Calculated properties

When (1-ethyl-1,4-cyclohexadiene)(ethylbenzene)ruthenium adsorbed on a full inhibitor layer of trimethoxy(propyl)silane (bound by Si(nPr)(OMe)3 → SiC5H13O2* + CH3O*; 1.7 per nm²) on pristine TiN(100) (in-plane cell area 1.78 nm²) is calculated with transition-state theory on optB88-vdW//r2SCAN+rVV10 (remark: not checked against measurements; its electronic state is in doubt; with estimated vibrations), the decadic logarithm of the molecular desorption rate constant in s⁻¹ at 150 °C is 9.8, the decadic logarithm of the molecular desorption rate constant in s⁻¹ at 250 °C is 11.6 and the decadic logarithm of the molecular desorption rate constant in s⁻¹ at 350 °C is 12.8.
We ran transition-state theory on HSE06-D3(BJ)//r2SCAN+rVV10 on tricarbonyl(2,3-dimethylbutadiene)ruthenium adsorbed on a full inhibitor layer of (dimethylamino)trimethylsilane (bound by SiMe3(NMe2) + H* → SiC3H9* + C2H7N; 2.8 per nm²), less one molecule per cell, on amorphous SiO2 with 4.1×10¹⁴ OH/cm² (in-plane cell area 1.45 nm²) (remark: not checked against measurements; one patch of a glass that a learned potential made; the slab has a lower form; with estimated vibrations) and found that its decadic logarithm of the molecular desorption rate constant in s⁻¹ at 150 °C is 11.4 and its decadic logarithm of the molecular desorption rate constant in s⁻¹ at 250 °C is 12.8.
When tetrakis(dimethylamido)hafnium adsorbed on a full inhibitor layer of ethanethiol (bound by EtSH → C2H5S* + ½ H2; 6.1 per nm²), less one molecule per cell, on clean W(110) (in-plane cell area 1.48 nm²) is calculated with transition-state theory on r2SCAN+rVV10 (remark: not checked against measurements; with estimated vibrations), the decadic logarithm of the molecular desorption rate constant in s⁻¹ at 150 °C is 12.2.
We ran transition-state theory on rev-vdW-DF2//r2SCAN+rVV10 on bis(ethylbenzene)molybdenum adsorbed on a full inhibitor layer of (dimethylamino)trimethylsilane (bound by SiMe3(NMe2) → SiC5H14N* + ½ H2; 2.0 per nm²) on bare Mo(110) (1.54 nm² cell) (remark: not checked against measurements; a structure isn't fully relaxed; with estimated vibrations) and found that its decadic logarithm of the molecular desorption rate constant in s⁻¹ at 150 °C is 12.1.
When HfCl4 adsorbed on a full inhibitor layer of bis(dimethylamino)dimethylsilane (bound by SiMe2(NMe2)2 + H* → SiC4H12N* + C2H7N; 3.1 per nm²) on amorphous Ta2O5 with 4.7×10¹⁴ OH/cm² (in-plane cell area 1.27 nm²) is calculated with transition-state theory on HSE06-D3(BJ)//r2SCAN+rVV10 (remark: not checked against measurements; one patch of a glass that a learned potential made; the slab has a lower form; with estimated vibrations), the decadic logarithm of the molecular desorption rate constant in s⁻¹ at 150 °C is 11.5 and the decadic logarithm of the molecular desorption rate constant in s⁻¹ at 250 °C is 12.5.
When tricarbonyl(trimethylenemethane)ruthenium adsorbed on a full inhibitor layer of 1-hexyne (bound by BuCCH → C6H9* + ½ H2; 6.3 per nm²), less one molecule per cell, on clean Ru(0001) (in-plane cell area 1.57 nm²) is calculated with transition-state theory on optB88-vdW//r2SCAN+rVV10 (remark: not checked against measurements; with estimated vibrations), the decadic logarithm of the molecular desorption rate constant in s⁻¹ at 150 °C is 12.2.
When butanethiol adsorbed on Si(100)-2×1:H, with a single H on every dimer atom (in-plane cell area 1.18 nm²) is calculated with transition-state theory on ωB97M-V//r2SCAN+rVV10 (remark: not checked against measurements), the decadic logarithm of the molecular desorption rate constant in s⁻¹ at 150 °C is 12.3.
We ran transition-state theory on optB88-vdW//r2SCAN+rVV10 on BCl3 adsorbed on H-covered Si0.5Ge0.5(100)-(2×1) in which both atoms of every dimer carry one H each (in-plane cell area 1.22 nm²) (remark: not checked against measurements; one random arrangement of the alloy) and found that its decadic logarithm of the molecular desorption rate constant in s⁻¹ at 150 °C is 12.1 and its decadic logarithm of the molecular desorption rate constant in s⁻¹ at 250 °C is 12.7.
When tricarbonyl(trimethylenemethane)ruthenium adsorbed on a full inhibitor layer of diethyl sulfide (bound by Et2S → C4H9S* + ½ H2; 2.7 per nm²) on clean Cu(111) (in-plane cell area 1.48 nm²) is calculated with transition-state theory on optB88-vdW//r2SCAN+rVV10 (remark: not checked against measurements; with estimated vibrations), the decadic logarithm of the molecular desorption rate constant in s⁻¹ at 150 °C is 12.9.
When tetrakis(dimethylamido)hafnium adsorbed on a full inhibitor layer of butanethiol (bound by BuSH + OH* → C4H9S* + H2O; 5.2 per nm²), less one molecule per cell, on amorphous InGaZnO4 with 6.9 OH per nm² (1.16 nm² cell) is calculated with transition-state theory on r2SCAN+rVV10 (remark: not checked against measurements; one patch of a glass that a learned potential made; the slab has a lower form; with estimated vibrations), the decadic logarithm of the molecular desorption rate constant in s⁻¹ at 150 °C is 12.5.
When tricarbonyl(trimethylenemethane)ruthenium adsorbed on a full inhibitor layer of acetic acid (bound by AcOH + OH* → C2H3O2* + H2O; 5.4 per nm²), less one molecule per cell, on amorphous Al2O3 with 7.2 OH per nm² (1.11 nm² cell) is calculated with transition-state theory on ωB97M-V//r2SCAN+rVV10 (remark: not checked against measurements; one patch of a glass that a learned potential made; the reference layer relaxed to a lower form; the slab has a lower form; with estimated vibrations), the decadic logarithm of the molecular desorption rate constant in s⁻¹ at 150 °C is 11.3 and the decadic logarithm of the molecular desorption rate constant in s⁻¹ at 250 °C is 12.5.
We ran transition-state theory on HSE06-D3(BJ)//r2SCAN+rVV10 on a full inhibitor layer of benzaldehyde (bound by benzaldehyde → benzaldehyde*) on amorphous HfO2 with 6.7 OH per nm² (1.19 nm² cell, 0.8 molecules per nm²) (remark: r2SCAN+rVV10 missed its lab check on layers' densities and losses; one more molecule would fit; one patch of a glass that a learned potential made; this layer may not form) and found that its decadic logarithm of the molecular desorption rate constant in s⁻¹ at 150 °C is 2.3, its decadic logarithm of the molecular desorption rate constant in s⁻¹ at 250 °C is 5.3, its decadic logarithm of the molecular desorption rate constant in s⁻¹ at 350 °C is 7.4 and its decadic logarithm of the molecular desorption rate constant in s⁻¹ at 450 °C is 8.8.